According to r2SCAN meta-GGA, RbLi6NpO6 [R-3m] has an ab-plane hole mass of 19 m_e and a hole effective mass along the c axis of 20 m_e.

According to r2SCAN meta-GGA, BaY2Si2O7F2 [P-1] has a hole effective mass at 4 degrees from the crystallographic a direction of 5.7 m_e and a m_h* (9° from b*) of 8.5 m_e.

At the r²SCAN+rVV10 level, Tl3Pr2NdTe6 [C2/m] shows a hole effective mass perpendicular to the ab plane of 0.20 m_e, a hole effective mass along [010] of 0.24 m_e and a hole eff. mass (a direction) of 0.24 m_e.

According to r²SCAN+rVV10, C17H19MnO2 [P-1] has a hole mass along an axis tilted 11° from [110] of 40 m_e.

According to r2SCAN meta-GGA, NbOF3 [P212121] has a hole effective mass along [010] of 0.94 m_e, a hole effective mass along the c axis of 14 m_e and a hole eff. mass (a direction) of 48 m_e.

At the r2SCAN meta-GGA level, Cs2BaTa2O7 [I4/mmm] shows an ab-plane hole mass of 2.2 m_e.

According to r²SCAN+rVV10, Cs2CaCdBr6 [P-3m1] has an ab-plane hole mass of 1.6 m_e and a hole effective mass along the c axis of 33 m_e.

According to r2SCAN meta-GGA, Ra2GeF8 [C2/m] has a hole effective mass at 7 degrees from the crystallographic a direction of 3.2 m_e and a hole effective mass at 7 degrees from the direction perpendicular to the ab plane of 12 m_e.